Formula & Symmetry & Case & Method & Surface energy [J/m^2] \\
\hline
Cd4MgSe5 & I-4 & (121) facet & r²SCAN+rVV10 & 0.66 \\
CaRh3Si2 & Imma & (121) surface & r2SCAN & 1.85 \\
Ni2Y & P6/mmm & (10-12) facet, ISPIN = 1 & LDA & 1.83 \\
In4Sb3Se & I-42m & (103) facet & r²SCAN+rVV10 & 0.46 \\
Al2ZnBeAs2Te2 & P-42_1m & (001) facet & r2SCAN & 0.56 \\
GaCa2Si3 & Imm2 & (112) facet & r2SCAN & 0.73 \\
Ga5ReTi2 & P4/mmm & (201) facet & r2SCAN & 1.21 \\
HgCaF4 & P4/mmm & (102) facet & r²SCAN+rVV10 & 0.80 \\